First-principles data

- Al2Ti2O7 (space group C2/c), at 6 GPa: TM CBM effective mass 2.22 m0
- CsKIn2F6 (space group R3), +0.8% biaxial strain in the (10-10) plane: DFT (LDA) (remark: doubtful) CBM effective mass 0.67 m0
- YScCu2O4 (space group P-3m1), -2.4% biaxial strain in the (0001) plane: DFT-r2SCAN CBM effective mass 0.95 m0
- CSe2 (carbon diselenide) (space group Pa-3): SCAN+rVV10 CBM effective mass 1.75 m0
- Tl2TaSCl5 (space group I4mm): DFT-PBEsol CBM effective mass 1.22 m0
- LiCa2AgCl6 (space group R3), +1% biaxial strain in the (0001) plane: AM05 CBM effective mass 0.53 m0
- C7H8P4Te (space group P21): DFT (LDA) CBM effective mass 3.81 m0
- Mn4Si7 (space group P-4c2), +1.6% uniaxial strain along [001]: LAK CBM effective mass 1.74 m0